Relaxed structures from a DFT study of Ge on Si's site at the Si core of the basal 30° Shockley partial in SiC (P63mc)

They can include metastable forms and reference structures, such as a clean host or a free molecule. Learned potentials proposed many of the starting structures, and made any amorphous part.

The defect in the perfect supercell (C448GeSi447), relaxed in r2SCAN:
896
Lattice="18.6574 -20.1532 -1.5388 18.6574 20.1532 1.5388 0 0 12.3107" pbc="T T T"
Si 17.768 -17.63 0
C 17.768 -15.736 0
Si 15.991 -15.114 0
Si 21.324 -15.114 0
C 15.992 -13.226 0
C 21.323 -13.225 0
Si 14.215 -12.596 0
Si 19.546 -12.595 0
Si 24.877 -12.596 0
C 14.215 -10.701 0
C 19.546 -10.7 0
C 24.876 -10.701 0
Si 10.662 -10.078 0
Si 15.992 -10.077 0
Si 21.323 -10.077 0
Si 26.653 -10.078 0
C 10.662 -8.19 0
C 15.992 -8.189 0
C 21.323 -8.188 0
C 26.653 -8.189 0
Si 7.109 -7.56 0
Si 12.439 -7.558 0
Si 17.769 -7.558 0
Si 23.1 -7.558 0
Si 28.43 -7.558 0
C 7.111 -5.665 -0.001
C 12.44 -5.663 0
C 17.769 -5.663 0
C 23.099 -5.663 0
C 28.429 -5.664 0
Si 5.335 -5.042 -0.001
Si 10.663 -5.04 0
Si 15.993 -5.039 0
Si 21.323 -5.039 0
Si 26.653 -5.04 0
Si 31.983 -5.04 0
C 5.343 -3.152 -0.004
C 10.664 -3.151 0
C 15.993 -3.151 0
C 21.323 -3.151 0
C 26.652 -3.151 0
C 31.982 -3.151 0
Si 3.57 -2.522 -0.005
Si 8.887 -2.52 0
Si 14.216 -2.52 0
Si 19.546 -2.52 0
Si 24.876 -2.52 0
Si 30.205 -2.52 0
C 3.555 -0.625 0.001
C 8.886 -0.625 0
C 14.216 -0.625 0
C 19.546 -0.625 0
C 24.876 -0.625 0
C 30.206 -0.625 0
C 35.538 -0.625 0
Si 5.333 -0.001 0
Si 10.662 -0.001 0
Si 15.992 -0.002 0
Si 21.323 -0.001 0
Si 26.653 -0.001 0
Si 31.983 -0.001 0
Si 18.654 -20.139 1.545
C 18.655 -18.254 1.543
Si 20.435 -17.63 1.54
C 15.103 -15.739 1.539
C 20.434 -15.736 1.539
Si 18.657 -15.113 1.54
C 13.327 -13.227 1.539
C 18.657 -13.225 1.539
C 23.988 -13.226 1.539
Si 16.88 -12.595 1.539
Si 22.211 -12.595 1.539
C 11.55 -10.702 1.539
C 16.881 -10.701 1.539
C 22.211 -10.701 1.539
Si 13.327 -10.078 1.539
Si 18.657 -10.077 1.539
Si 23.988 -10.077 1.539
C 7.997 -8.19 1.539
C 13.327 -8.189 1.539
C 18.657 -8.188 1.539
C 23.988 -8.189 1.539
C 29.318 -8.189 1.539
Si 9.774 -7.559 1.539
Si 15.104 -7.558 1.539
Si 20.434 -7.558 1.539
Si 25.765 -7.558 1.539
C 9.775 -5.664 1.539
C 15.104 -5.663 1.539
C 20.434 -5.663 1.539
C 25.764 -5.663 1.539
C 31.095 -5.664 1.539
Si 7.999 -5.041 1.539
Si 13.328 -5.04 1.539
Si 18.658 -5.039 1.539
Si 23.988 -5.039 1.539
Si 29.318 -5.04 1.539
C 8 -3.152 1.539
C 13.328 -3.151 1.539
C 18.658 -3.151 1.539
C 23.988 -3.151 1.539
C 29.317 -3.151 1.539
Si 6.225 -2.52 1.539
Si 11.551 -2.52 1.539
Si 16.881 -2.52 1.539
Si 22.211 -2.52 1.539
Si 27.541 -2.52 1.539
Si 32.871 -2.52 1.539
C 0.889 -0.556 1.539
C 6.221 -0.625 1.539
C 11.551 -0.625 1.539
C 16.881 -0.625 1.539
C 22.211 -0.625 1.539
C 27.541 -0.625 1.539
C 32.872 -0.625 1.539
Si 2.673 0.015 1.539
Si 7.998 -0.001 1.539
Si 13.327 -0.002 1.539
Si 18.658 -0.001 1.539
Si 23.988 -0.001 1.539
Si 29.318 -0.001 1.539
Si 34.649 -0.001 1.539
C 2.671 1.899 1.539
C 7.997 1.888 1.539
C 13.327 1.887 1.539
C 18.658 1.887 1.539
C 23.988 1.887 1.539
C 29.318 1.887 1.539
C 34.649 1.888 1.539
Si 4.446 2.524 1.539
Si 9.774 2.518 1.539
Si 15.104 2.518 1.539
Si 20.434 2.518 1.539
Si 25.765 2.518 1.539
Si 31.095 2.519 1.539
C 4.444 4.417 1.539
C 9.773 4.413 1.539
C 15.104 4.413 1.539
C 20.434 4.413 1.539
C 25.765 4.413 1.539
C 31.095 4.413 1.539
Si 7.997 5.037 1.539
Si 13.327 5.037 1.539
Si 18.657 5.036 1.539
Si 23.988 5.037 1.539
Si 29.319 5.037 1.539
C 7.996 6.926 1.539
C 13.326 6.925 1.539
C 18.657 6.925 1.539
C 23.988 6.925 1.539
C 29.319 6.926 1.539
Si 11.55 7.556 1.539
Si 16.88 7.556 1.539
Si 22.211 7.556 1.539
Si 27.542 7.556 1.539
C 11.549 9.451 1.539
C 16.88 9.45 1.539
C 22.212 9.451 1.539
C 27.542 9.451 1.539
Si 13.326 10.075 1.539
Si 18.657 10.074 1.539
Si 23.989 10.073 1.538
C 13.326 11.963 1.539
C 18.657 11.963 1.538
C 23.99 11.961 1.538
Si 15.103 12.594 1.539
Si 20.434 12.594 1.539
C 15.102 14.489 1.539
C 20.434 14.489 1.539
Si 18.651 15.101 1.53
C 18.624 16.979 1.483
Si 16.868 17.631 1.528
Si 17.767 -17.629 3.08
C 17.768 -15.735 3.079
Si 15.991 -15.114 3.078
Si 21.323 -15.114 3.078
C 15.992 -13.226 3.078
C 21.323 -13.226 3.078
Si 14.215 -12.596 3.078
Si 19.546 -12.595 3.078
Si 24.877 -12.596 3.078
C 14.215 -10.701 3.078
C 19.546 -10.7 3.078
C 24.876 -10.701 3.078
Si 10.662 -10.078 3.078
Si 15.992 -10.077 3.078
Si 21.323 -10.077 3.078
Si 26.653 -10.078 3.078
C 10.662 -8.19 3.078
C 15.992 -8.189 3.078
C 21.323 -8.188 3.078
C 26.653 -8.189 3.078
Si 7.109 -7.56 3.078
Si 12.439 -7.558 3.078
Si 17.769 -7.558 3.078
Si 23.099 -7.558 3.078
Si 28.43 -7.558 3.078
C 7.111 -5.665 3.078
C 12.44 -5.663 3.078
C 17.769 -5.663 3.078
C 23.099 -5.663 3.078
C 28.429 -5.664 3.078
Si 5.335 -5.042 3.078
Si 10.663 -5.04 3.078
Si 15.993 -5.039 3.078
Si 21.323 -5.039 3.078
Si 26.653 -5.04 3.078
Si 31.983 -5.04 3.078
C 5.343 -3.152 3.082
C 10.664 -3.151 3.078
C 15.993 -3.151 3.078
C 21.323 -3.151 3.078
C 26.652 -3.151 3.078
C 31.982 -3.151 3.078
Si 3.57 -2.522 3.083
Si 8.887 -2.52 3.078
Si 14.216 -2.52 3.078
Si 19.546 -2.52 3.078
Si 24.876 -2.52 3.078
Si 30.205 -2.52 3.078
C 3.555 -0.625 3.077
C 8.886 -0.625 3.078
C 14.216 -0.625 3.078
C 19.546 -0.625 3.078
C 24.876 -0.625 3.078
C 30.206 -0.625 3.078
C 35.538 -0.625 3.079
Si 5.333 -0.001 3.078
Si 10.662 -0.001 3.078
Si 15.992 -0.002 3.078
Si 21.323 -0.001 3.078
Si 26.653 -0.001 3.078
Si 31.983 -0.001 3.078
C 5.332 1.888 3.078
C 10.662 1.887 3.078
C 15.992 1.887 3.078
C 21.323 1.887 3.078
C 26.653 1.887 3.078
C 31.984 1.888 3.078
Si 7.109 2.519 3.078
Si 12.439 2.518 3.078
Si 17.769 2.518 3.078
Si 23.1 2.518 3.078
Si 28.43 2.518 3.078
Si 33.761 2.519 3.078
C 7.108 4.414 3.078
C 12.438 4.413 3.078
C 17.769 4.413 3.078
C 23.1 4.413 3.078
C 28.43 4.413 3.078
Si 5.332 5.039 3.078
Si 10.662 5.037 3.078
Si 15.992 5.036 3.078
Si 21.323 5.037 3.078
Si 26.653 5.037 3.078
Si 31.984 5.037 3.078
C 10.661 6.925 3.078
C 15.992 6.925 3.078
C 21.323 6.925 3.078
C 26.654 6.925 3.078
Si 8.884 7.557 3.078
Si 14.215 7.556 3.078
Si 19.546 7.556 3.078
Si 24.877 7.556 3.078
Si 30.207 7.557 3.078
C 8.884 9.451 3.078
C 14.215 9.451 3.078
C 19.546 9.45 3.078
C 24.877 9.45 3.078
Si 10.661 10.075 3.078
Si 15.992 10.074 3.078
Si 21.323 10.074 3.078
Si 26.654 10.074 3.078
C 15.991 11.963 3.078
C 21.324 11.963 3.078
Si 12.438 12.595 3.078
Si 17.768 12.593 3.078
Si 23.104 12.59 3.078
C 17.768 14.489 3.078
C 23.109 14.481 3.078
Si 15.991 15.113 3.078
Si 21.334 15.102 3.078
C 15.991 17.003 3.078
C 21.389 16.979 3.078
Ge 19.546 17.634 3.078
C 18.657 -18.264 4.617
Si 20.434 -17.634 4.617
C 15.103 -15.739 4.617
C 20.434 -15.739 4.617
Si 18.657 -15.114 4.617
C 13.327 -13.227 4.617
C 18.658 -13.226 4.617
C 23.988 -13.227 4.617
Si 16.88 -12.595 4.617
Si 22.211 -12.595 4.617
C 11.55 -10.702 4.617
C 16.881 -10.701 4.617
C 22.211 -10.701 4.617
Si 13.327 -10.078 4.617
Si 18.657 -10.077 4.617
Si 23.988 -10.077 4.617
C 7.997 -8.19 4.617
C 13.327 -8.189 4.617
C 18.657 -8.188 4.617
C 23.988 -8.189 4.617
C 29.318 -8.19 4.617
Si 9.774 -7.559 4.617
Si 15.104 -7.558 4.617
Si 20.434 -7.558 4.617
Si 25.765 -7.558 4.617
C 9.775 -5.664 4.617
C 15.104 -5.663 4.617
C 20.434 -5.663 4.617
C 25.764 -5.663 4.617
C 31.094 -5.664 4.617
Si 7.999 -5.04 4.617
Si 13.328 -5.04 4.617
Si 18.658 -5.039 4.617
Si 23.988 -5.039 4.617
Si 29.317 -5.04 4.617
C 8.001 -3.151 4.618
C 13.328 -3.151 4.617
C 18.658 -3.151 4.617
C 23.988 -3.151 4.617
C 29.317 -3.151 4.617
Si 6.226 -2.52 4.619
Si 11.552 -2.52 4.617
Si 16.881 -2.52 4.617
Si 22.211 -2.52 4.616
Si 27.541 -2.52 4.617
Si 32.866 -2.52 4.62
C 0.888 -0.625 4.616
C 6.221 -0.625 4.617
C 11.551 -0.625 4.617
C 16.881 -0.625 4.617
C 22.211 -0.625 4.617
C 27.541 -0.625 4.617
C 32.871 -0.625 4.617
Si 2.666 -0.001 4.616
Si 7.998 -0.001 4.617
Si 13.328 -0.002 4.617
Si 18.658 -0.001 4.617
Si 23.988 -0.001 4.617
Si 29.318 -0.001 4.617
Si 34.648 -0.001 4.618
C 2.665 1.888 4.616
C 7.997 1.888 4.617
C 13.327 1.887 4.617
C 18.658 1.887 4.617
C 23.988 1.887 4.617
C 29.318 1.887 4.617
C 34.648 1.889 4.617
Si 4.443 2.519 4.617
Si 9.774 2.519 4.617
Si 15.104 2.518 4.617
Si 20.434 2.518 4.617
Si 25.765 2.518 4.617
Si 31.095 2.519 4.617
C 4.442 4.414 4.616
C 9.773 4.413 4.617
C 15.104 4.413 4.617
C 20.434 4.413 4.617
C 25.765 4.413 4.617
C 31.095 4.413 4.617
Si 7.996 5.037 4.617
Si 13.327 5.037 4.617
Si 18.657 5.036 4.617
Si 23.988 5.037 4.617
Si 29.319 5.037 4.617
C 7.996 6.926 4.617
C 13.326 6.925 4.617
C 18.657 6.925 4.617
C 23.988 6.925 4.617
C 29.319 6.926 4.617
Si 11.55 7.556 4.617
Si 16.88 7.556 4.617
Si 22.211 7.556 4.617
Si 27.542 7.556 4.617
C 11.549 9.451 4.617
C 16.88 9.45 4.617
C 22.212 9.45 4.617
C 27.542 9.451 4.617
Si 13.326 10.075 4.617
Si 18.657 10.074 4.617
Si 23.989 10.073 4.617
C 13.326 11.963 4.617
C 18.657 11.963 4.617
C 23.99 11.961 4.618
Si 15.103 12.594 4.617
Si 20.434 12.594 4.617
C 15.102 14.489 4.617
C 20.434 14.489 4.616
Si 18.651 15.102 4.626
Si 16.868 17.631 4.627
C 18.624 16.979 4.672
Si 17.768 -17.634 6.155
C 17.769 -15.739 6.155
Si 15.992 -15.115 6.155
Si 21.323 -15.115 6.155
C 15.992 -13.227 6.155
C 21.323 -13.227 6.155
Si 14.215 -12.596 6.156
Si 19.546 -12.595 6.155
Si 24.877 -12.596 6.155
C 14.215 -10.701 6.155
C 19.546 -10.7 6.155
C 24.876 -10.701 6.155
Si 10.662 -10.078 6.156
Si 15.992 -10.077 6.155
Si 21.323 -10.077 6.155
Si 26.653 -10.078 6.155
C 10.662 -8.189 6.156
C 15.992 -8.189 6.155
C 21.323 -8.188 6.155
C 26.653 -8.189 6.155
Si 7.108 -7.559 6.155
Si 12.439 -7.558 6.156
Si 17.769 -7.558 6.155
Si 23.1 -7.558 6.155
Si 28.43 -7.559 6.155
C 7.109 -5.664 6.156
C 12.44 -5.663 6.156
C 17.769 -5.663 6.155
C 23.099 -5.663 6.155
C 28.429 -5.664 6.155
Si 5.332 -5.04 6.155
Si 10.663 -5.04 6.156
Si 15.993 -5.04 6.155
Si 21.323 -5.039 6.155
Si 26.652 -5.04 6.155
Si 31.981 -5.041 6.156
C 5.333 -3.151 6.156
C 10.664 -3.151 6.156
C 15.993 -3.151 6.155
C 21.323 -3.151 6.155
C 26.652 -3.151 6.155
C 31.979 -3.152 6.157
Si 3.555 -2.52 6.155
Si 8.888 -2.52 6.156
Si 14.216 -2.52 6.155
Si 19.546 -2.52 6.155
Si 24.876 -2.52 6.155
Si 30.204 -2.52 6.156
C 3.554 -0.625 6.155
C 8.886 -0.625 6.156
C 14.216 -0.625 6.155
C 19.546 -0.625 6.155
C 24.876 -0.625 6.155
C 30.206 -0.625 6.156
C 35.537 -0.625 6.156
Si -0.001 -0.001 6.156
Si 5.332 -0.001 6.155
Si 10.662 -0.001 6.156
Si 15.993 -0.002 6.155
Si 21.323 -0.001 6.155
Si 26.653 -0.001 6.155
Si 31.983 -0.001 6.156
C 5.331 1.888 6.155
C 10.662 1.887 6.156
C 15.992 1.887 6.155
C 21.323 1.887 6.155
C 26.653 1.887 6.155
C 31.983 1.888 6.156
Si 7.108 2.519 6.155
Si 12.439 2.518 6.155
Si 17.769 2.518 6.155
Si 23.1 2.518 6.155
Si 28.43 2.518 6.155
Si 33.76 2.519 6.156
C 7.108 4.413 6.155
C 12.438 4.413 6.155
C 17.769 4.413 6.155
C 23.1 4.413 6.155
C 28.43 4.413 6.155
Si 5.331 5.037 6.155
Si 10.662 5.037 6.155
Si 15.992 5.036 6.155
Si 21.323 5.036 6.155
Si 26.653 5.037 6.155
Si 31.983 5.037 6.156
C 10.661 6.925 6.155
C 15.992 6.925 6.155
C 21.323 6.925 6.155
C 26.654 6.925 6.155
Si 8.884 7.557 6.155
Si 14.215 7.556 6.155
Si 19.546 7.556 6.155
Si 24.877 7.556 6.156
Si 30.207 7.557 6.156
C 8.884 9.451 6.155
C 14.214 9.45 6.156
C 19.546 9.45 6.155
C 24.877 9.45 6.156
Si 10.661 10.075 6.155
Si 15.991 10.073 6.156
Si 21.323 10.074 6.155
Si 26.654 10.075 6.156
C 15.99 11.961 6.156
C 21.323 11.963 6.156
Si 12.437 12.594 6.155
Si 17.767 12.589 6.158
Si 23.1 12.594 6.155
C 17.764 14.48 6.162
C 23.101 14.489 6.155
Si 15.988 15.111 6.158
Si 21.323 15.113 6.155
C 15.981 17 6.162
C 21.323 17.003 6.155
Si 19.542 17.632 6.169
C 18.657 -18.264 7.694
Si 20.434 -17.634 7.694
C 15.103 -15.739 7.694
C 20.434 -15.739 7.694
Si 18.657 -15.114 7.694
C 13.327 -13.227 7.694
C 18.658 -13.226 7.694
C 23.988 -13.227 7.694
Si 16.88 -12.595 7.694
Si 22.211 -12.595 7.694
C 11.55 -10.702 7.694
C 16.881 -10.701 7.694
C 22.211 -10.701 7.694
Si 13.327 -10.078 7.694
Si 18.657 -10.077 7.694
Si 23.988 -10.077 7.694
C 7.997 -8.19 7.694
C 13.327 -8.189 7.694
C 18.657 -8.188 7.694
C 23.988 -8.189 7.694
C 29.318 -8.19 7.694
Si 9.774 -7.558 7.694
Si 15.104 -7.558 7.694
Si 20.434 -7.558 7.694
Si 25.765 -7.558 7.694
C 9.774 -5.664 7.694
C 15.104 -5.663 7.694
C 20.434 -5.663 7.694
C 25.764 -5.663 7.694
C 31.093 -5.665 7.694
Si 7.997 -5.04 7.694
Si 13.328 -5.04 7.694
Si 18.658 -5.039 7.694
Si 23.988 -5.039 7.694
Si 29.317 -5.04 7.694
C 7.998 -3.151 7.694
C 13.328 -3.151 7.694
C 18.658 -3.151 7.694
C 23.988 -3.151 7.694
C 29.315 -3.151 7.694
Si 6.221 -2.52 7.694
Si 11.552 -2.52 7.694
Si 16.881 -2.52 7.694
Si 22.211 -2.52 7.694
Si 27.54 -2.52 7.694
Si 32.869 -2.52 7.694
C 0.888 -0.625 7.694
C 6.22 -0.625 7.694
C 11.551 -0.625 7.694
C 16.881 -0.625 7.694
C 22.211 -0.625 7.694
C 27.541 -0.625 7.694
C 32.871 -0.625 7.694
Si 2.666 -0.001 7.694
Si 7.997 -0.001 7.694
Si 13.328 -0.001 7.694
Si 18.658 -0.001 7.694
Si 23.988 -0.001 7.694
Si 29.317 -0.001 7.694
Si 34.648 -0.001 7.694
C 2.665 1.888 7.694
C 7.997 1.887 7.694
C 13.327 1.887 7.694
C 18.658 1.887 7.694
C 23.988 1.887 7.694
C 29.318 1.888 7.694
C 34.648 1.888 7.694
Si 4.442 2.519 7.694
Si 9.773 2.518 7.694
Si 15.104 2.518 7.694
Si 20.434 2.518 7.694
Si 25.765 2.518 7.694
Si 31.095 2.519 7.694
C 4.442 4.414 7.694
C 9.773 4.413 7.694
C 15.104 4.413 7.694
C 20.434 4.413 7.694
C 25.765 4.413 7.694
C 31.095 4.413 7.694
Si 7.996 5.037 7.694
Si 13.327 5.036 7.694
Si 18.658 5.036 7.694
Si 23.988 5.037 7.694
Si 29.318 5.037 7.694
C 7.996 6.926 7.694
C 13.326 6.925 7.694
C 18.657 6.925 7.694
C 23.988 6.925 7.694
C 29.319 6.926 7.694
Si 11.55 7.556 7.694
Si 16.88 7.555 7.694
Si 22.211 7.556 7.694
Si 27.542 7.556 7.694
C 16.88 9.45 7.694
C 11.549 9.451 7.694
C 22.212 9.451 7.694
C 27.542 9.451 7.694
Si 13.326 10.074 7.694
Si 18.658 10.073 7.695
Si 23.988 10.075 7.694
C 13.325 11.963 7.694
C 18.658 11.96 7.695
C 23.989 11.964 7.694
Si 15.102 12.593 7.695
Si 20.434 12.594 7.694
C 15.1 14.488 7.696
C 20.434 14.489 7.694
Si 18.655 15.111 7.696
C 18.655 17 7.702
Si 16.877 17.632 7.697
Si 17.767 -17.629 9.23
C 17.768 -15.735 9.232
Si 15.991 -15.114 9.233
Si 21.323 -15.114 9.233
C 15.992 -13.226 9.233
C 21.323 -13.226 9.233
Si 14.215 -12.596 9.233
Si 19.546 -12.595 9.233
Si 24.877 -12.596 9.233
C 14.215 -10.701 9.233
C 19.546 -10.701 9.233
C 24.876 -10.701 9.233
Si 10.662 -10.078 9.233
Si 15.992 -10.077 9.233
Si 21.323 -10.077 9.233
Si 26.653 -10.078 9.233
C 10.662 -8.189 9.233
C 15.992 -8.189 9.233
C 21.323 -8.188 9.233
C 26.653 -8.189 9.233
Si 7.108 -7.559 9.233
Si 12.439 -7.558 9.233
Si 17.769 -7.558 9.233
Si 23.1 -7.558 9.233
Si 28.43 -7.558 9.233
C 7.109 -5.664 9.233
C 12.44 -5.663 9.233
C 17.769 -5.663 9.233
C 23.099 -5.663 9.233
C 28.429 -5.664 9.233
Si 5.332 -5.04 9.233
Si 10.663 -5.04 9.233
Si 15.993 -5.039 9.233
Si 21.323 -5.039 9.233
Si 26.652 -5.04 9.233
Si 31.981 -5.041 9.233
C 5.332 -3.151 9.233
C 10.664 -3.151 9.233
C 15.993 -3.151 9.233
C 21.323 -3.151 9.233
C 26.652 -3.151 9.233
C 31.979 -3.152 9.232
Si 3.555 -2.52 9.233
Si 8.888 -2.52 9.232
Si 14.216 -2.52 9.233
Si 19.546 -2.52 9.233
Si 24.876 -2.52 9.233
Si 30.204 -2.52 9.232
C 3.554 -0.625 9.233
C 8.886 -0.625 9.233
C 14.216 -0.625 9.233
C 19.546 -0.625 9.233
C 24.876 -0.625 9.233
C 30.206 -0.625 9.233
C 35.537 -0.625 9.233
Si -0.001 -0.001 9.233
Si 5.332 -0.001 9.233
Si 10.662 -0.001 9.233
Si 15.993 -0.002 9.233
Si 21.323 -0.001 9.233
Si 26.653 -0.001 9.233
Si 31.983 -0.001 9.233
C 5.331 1.888 9.233
C 10.662 1.887 9.233
C 15.992 1.887 9.233
C 21.323 1.887 9.233
C 26.653 1.887 9.233
C 31.983 1.888 9.233
Si 7.108 2.519 9.233
Si 12.439 2.518 9.233
Si 17.769 2.518 9.233
Si 23.1 2.518 9.233
Si 28.43 2.518 9.233
Si 33.76 2.519 9.233
C 7.108 4.413 9.233
C 12.438 4.413 9.233
C 17.769 4.413 9.233
C 23.1 4.413 9.233
C 28.43 4.413 9.233
Si 5.331 5.037 9.233
Si 10.662 5.037 9.233
Si 15.992 5.036 9.233
Si 21.323 5.036 9.233
Si 26.653 5.037 9.233
Si 31.983 5.037 9.233
C 10.661 6.925 9.233
C 15.992 6.925 9.233
C 21.323 6.925 9.233
C 26.653 6.925 9.233
Si 8.884 7.557 9.233
Si 14.215 7.556 9.233
Si 19.546 7.555 9.233
Si 24.877 7.556 9.233
Si 30.207 7.557 9.233
C 19.546 9.449 9.233
C 8.884 9.451 9.233
C 14.215 9.45 9.233
C 24.877 9.451 9.233
Si 10.661 10.075 9.233
Si 15.992 10.074 9.233
Si 21.323 10.074 9.233
Si 26.654 10.075 9.233
C 15.991 11.962 9.233
C 21.323 11.963 9.233
Si 12.437 12.594 9.233
Si 17.768 12.592 9.233
Si 23.1 12.595 9.233
C 17.767 14.487 9.233
C 23.1 14.489 9.233
Si 15.99 15.112 9.233
Si 21.323 15.113 9.233
C 15.988 17.001 9.233
C 21.323 17.002 9.233
Si 19.545 17.633 9.233
Si 18.653 -20.139 10.766
C 18.655 -18.254 10.768
Si 20.435 -17.63 10.771
C 15.103 -15.739 10.772
C 20.434 -15.736 10.772
Si 18.657 -15.114 10.771
C 13.327 -13.227 10.772
C 18.657 -13.225 10.772
C 23.988 -13.226 10.772
Si 16.88 -12.595 10.772
Si 22.211 -12.595 10.772
C 11.55 -10.702 10.772
C 16.881 -10.701 10.772
C 22.211 -10.701 10.772
Si 13.327 -10.078 10.772
Si 18.657 -10.077 10.772
Si 23.988 -10.077 10.772
C 7.997 -8.19 10.771
C 13.327 -8.189 10.772
C 18.657 -8.188 10.772
C 23.988 -8.189 10.772
C 29.318 -8.19 10.772
Si 9.774 -7.559 10.772
Si 15.104 -7.558 10.772
Si 20.434 -7.558 10.772
Si 25.765 -7.558 10.772
C 9.775 -5.664 10.772
C 15.104 -5.663 10.772
C 20.434 -5.663 10.772
C 25.764 -5.663 10.772
C 31.094 -5.664 10.772
Si 7.999 -5.04 10.771
Si 13.328 -5.04 10.772
Si 18.658 -5.039 10.772
Si 23.988 -5.039 10.772
Si 29.317 -5.04 10.772
C 8.001 -3.151 10.77
C 13.328 -3.151 10.772
C 18.658 -3.151 10.772
C 23.988 -3.151 10.772
C 29.317 -3.151 10.772
Si 6.226 -2.52 10.769
Si 11.552 -2.52 10.772
Si 16.881 -2.52 10.772
Si 22.211 -2.52 10.772
Si 27.541 -2.52 10.772
Si 32.866 -2.52 10.769
C 0.888 -0.625 10.772
C 6.221 -0.625 10.771
C 11.551 -0.625 10.772
C 16.881 -0.625 10.772
C 22.211 -0.625 10.772
C 27.541 -0.625 10.772
C 32.871 -0.625 10.771
Si 2.666 -0.001 10.772
Si 7.998 -0.001 10.772
Si 13.328 -0.001 10.772
Si 18.658 -0.001 10.772
Si 23.988 -0.001 10.772
Si 29.318 -0.001 10.772
Si 34.648 -0.001 10.771
C 2.665 1.888 10.772
C 7.997 1.888 10.772
C 13.327 1.887 10.772
C 18.658 1.887 10.772
C 23.988 1.887 10.772
C 29.318 1.887 10.772
C 34.648 1.889 10.771
Si 4.443 2.519 10.772
Si 9.774 2.519 10.772
Si 15.104 2.518 10.772
Si 20.434 2.518 10.772
Si 25.765 2.518 10.772
Si 31.095 2.519 10.772
C 4.442 4.414 10.772
C 9.773 4.413 10.772
C 15.104 4.413 10.772
C 20.434 4.413 10.772
C 25.765 4.413 10.772
C 31.095 4.413 10.772
Si 7.996 5.037 10.772
Si 13.327 5.036 10.772
Si 18.658 5.036 10.772
Si 23.988 5.037 10.772
Si 29.319 5.037 10.772
C 7.996 6.926 10.772
C 13.326 6.925 10.772
C 18.657 6.925 10.772
C 23.988 6.925 10.772
C 29.319 6.926 10.772
Si 11.55 7.556 10.772
Si 16.88 7.555 10.772
Si 22.211 7.556 10.772
Si 27.542 7.556 10.772
C 16.88 9.45 10.772
C 11.549 9.451 10.772
C 22.212 9.451 10.772
C 27.542 9.451 10.772
Si 13.326 10.074 10.772
Si 18.658 10.073 10.771
Si 23.988 10.075 10.772
C 13.325 11.963 10.772
C 18.658 11.96 10.771
C 23.989 11.964 10.772
Si 15.102 12.593 10.771
Si 20.434 12.594 10.772
C 15.1 14.488 10.771
C 20.434 14.489 10.772
Si 18.655 15.111 10.77
C 18.655 17 10.764
Si 16.877 17.632 10.77
C 5.332 1.889 12.311
C 10.662 1.887 12.311
C 15.992 1.887 12.311
C 21.323 1.887 12.311
C 26.653 1.887 12.311
C 31.984 1.888 12.311
Si 7.109 2.519 12.31
Si 12.439 2.518 12.311
Si 17.769 2.518 12.311
Si 23.1 2.518 12.311
Si 28.43 2.518 12.311
Si 33.761 2.519 12.311
C 7.108 4.414 12.311
C 12.438 4.413 12.311
C 17.769 4.413 12.311
C 23.1 4.413 12.311
C 28.43 4.413 12.311
Si 5.332 5.039 12.31
Si 10.662 5.037 12.311
Si 15.992 5.036 12.311
Si 21.323 5.036 12.311
Si 26.653 5.037 12.311
Si 31.984 5.037 12.311
C 10.661 6.925 12.311
C 15.992 6.925 12.311
C 21.323 6.925 12.311
C 26.654 6.925 12.311
Si 8.884 7.557 12.311
Si 14.215 7.556 12.311
Si 19.546 7.556 12.311
Si 24.877 7.556 12.31
Si 30.207 7.557 12.311
C 8.884 9.451 12.311
C 14.214 9.45 12.311
C 19.546 9.45 12.311
C 24.877 9.45 12.31
Si 10.661 10.075 12.311
Si 15.991 10.073 12.311
Si 21.323 10.074 12.311
Si 26.654 10.075 12.311
C 15.99 11.961 12.31
C 21.323 11.963 12.311
Si 12.437 12.594 12.311
Si 17.767 12.589 12.308
Si 23.1 12.594 12.311
C 17.764 14.48 12.304
C 23.101 14.489 12.311
Si 15.988 15.111 12.309
Si 21.323 15.113 12.311
C 15.981 17 12.304
C 21.323 17.003 12.311
Si 19.542 17.631 12.297
